First-principles data

Mg5IrPt4 (P4/mmm)
functional: r2SCAN meta-GGA
DOS at the Fermi level (SOC included): 0.31 per eV per atom
E_coh (SOC): 4.30 eV/atom

Cu3SnO4 (I-42m)
functional: r²SCAN+U
DOS at the Fermi level (SOC included): 0.19 per eV per atom

BaNiIr2 (R-3m)
functional: r2SCAN meta-GGA
DOS at the Fermi level (SOC included): 0.63 per eV per atom

Rh3Pb2S2 (R-3m)
functional: r2SCAN meta-GGA
DOS at the Fermi level (SOC included): 0.53 per eV per atom

Ta3MoS8 (Cm)
functional: r²SCAN+rVV10
DOS at the Fermi level (SOC included): 0.27 per eV per atom

Hf4NbPd3 (P4/mmm)
functional: r2SCAN meta-GGA
DOS at the Fermi level (SOC included): 0.98 per eV per atom

Ca2Au3Ga (Pmm2)
functional: r2SCAN meta-GGA
DOS at the Fermi level (SOC included): 0.48 per eV per atom

Co5Ni2Pt (Pmmn)
functional: r2SCAN meta-GGA
DOS at the Fermi level (SOC included): 0.64 per eV per atom
E_coh (SOC): 4.72 eV/atom